First-principles data

PBEsol ΔSCF on r2SCAN+rVV10 geometries gives a C atom (in C6H17N2OZr; bonded to 2 H, N and C; one of 2 alike) of the adsorbed product of the step O-Zr(NEtMe)3* + H2O → O-Zr(NEtMe)2(OH)* + HNEtMe (earlier: Zr(NEtMe)4 binds at O-H and loses NEtMe as HNEtMe) on α-cristobalite SiO2(101) with 4.9 single silanols per nm² (coverage 0.61 per nm²) (remark: not checked against measurements; the product may have lower forms) a C 1s CLS relative to the free Zr(NEtMe)4 molecule, C bound to 2 H, N and C of -0.15 eV.